Compound & Symmetry & System & Functional & Surface energy per unit area [J m⁻²] \\
\hline
TiNbCu2 & P4mm & (110) surface, 8.8 Å film & DFT (PBEsol) & 2.2 \\